1. gas-phase reaction NbI5 + CH3OH → Nb(CH3O)I4 + HI: ωB97X-D3(BJ) length of the new niobium–oxygen bond in the first reaction product 1.82 Å, MBO(Nb–O) for the new bond in the first product 1.17, q_Hirshfeld(Nb) in product 1 0.56 e, interatomic distance R(H-I) of the newly created bond in the second product 1.61 Å, second-product Mayer bond order for the newly created H–I bond 0.99
2. gaseous NbOBr3: PBE0-D3(BJ) r(Nb-O) between the central atom and the ligand 1.668 Å, r(Nb-Br) between the central atom and the ligand 2.422 Å, intrinsic atomic orbital charge on the central Nb 1.28 e, net atomic charge of the central niobium atom by Bader partitioning 2.30 e
3. gaseous Nb(O)Et3: PBE0-D3(BJ) r(Nb-O) between the central atom and the ligand 1.687 Å, r(Nb-C) between the central atom and the ligand 2.157 Å, intrinsic atomic orbital charge on the central Nb 1.47 e, net atomic charge of the central niobium atom by Bader partitioning 2.26 e
4. gaseous Nb(OH)⁺, quartet, cation of: hydroxoniobium: ωB97X-D3(BJ) internuclear separation R(Nb–O) 1.787 Å
5. transition state in the aqueous cleavage of the Nb-O bond of NbO(OH)2-ONbO(OH)2 (a cluster model of Nb2O5) by water, 3 further explicit waters, in pure water, hydrolysis; at this point: Nb-O breaks: B3LYP-D4/C-PCM internuclear distance of the scissile Nb–O bond to the leaving group 2.961 Å, imaginary frequency magnitude 59 cm^-1
6. gas-phase reaction NbBr5 + HCOOH → Nb(HCOO)Br4 + HBr: ωB97X-D3(BJ) length of the new niobium–oxygen bond in the first reaction product 2.16 Å, MBO(Nb–O) for the new bond in the first product 1.14, q_Hirshfeld(Nb) in product 1 0.69 e, interatomic distance R(H-Br) of the newly created bond in the second product 1.42 Å, second-product Mayer bond order for the newly created H–Br bond 0.99
7. TS3 (NbO(OH)2-ONbO(OH)2 + H3PO4, Nb–O cleavage path, Nb2O5 cluster model, aq.), 3 further explicit waters, etchant at 1 mol/L, a path on which the metal first binds the new group; at this point: 2 H transfers: B3LYP-D4/C-PCM internuclear distance of the scissile Nb–O bond to the leaving group 1.970 Å, imaginary frequency magnitude 805 cm^-1
8. gaseous NbOCl2⁻, triplet, anion of: dichlorooxoniobium: ωB97X-D3(BJ) (remark: a ground state's spin is unsure) internuclear separation R(Nb–O) 1.713 Å, distance between the central Nb atom and a coordinating Cl atom 2.429 Å, angle Cl-Nb-Cl 120 deg, ∠Cl–Nb–O 120 deg
9. gaseous NbOF3: PBE0-D3(BJ) r(Nb-O) between the central atom and the ligand 1.676 Å, r(Nb-F) between the central atom and the ligand 1.857 Å, intrinsic atomic orbital charge on the central Nb 1.97 e, net atomic charge of the central niobium atom by Bader partitioning 2.85 e
10. single-layer NbOBr2 with the NbOI2-type structure, biaxial strain of -4%, optimized from a polar starting geometry: r2SCAN+rVV10 (remark: not checked against measurements; it has no polar well) Nb-O distance (Nb with 6 neighbors) 1.87 Å, distance from 6-fold coordinated niobium to the nearest bromine atom 2.58 Å, longest Nb-Br distance for 6-coordinate Nb 2.68 Å
11. gaseous NbOBr, name: bromooxoniobium: ωB97X-D3(BJ) internuclear separation R(Nb–O) 1.676 Å, internuclear separation R(Nb–Br) 2.466 Å, ∠Br–Nb–O 119 deg
12. fourth transition state in the aqueous cleavage of the Nb-O bond of NbO(OH)2-ONbO(OH)2 (a cluster model of Nb2O5) by H3PO4, 3 further explicit waters, etchant at 1 mol/L, a path on which the metal first binds the new group; at this point: Nb-O breaks: B3LYP-D4/C-PCM internuclear distance of the scissile Nb–O bond to the leaving group 2.924 Å, imaginary frequency magnitude 131 cm^-1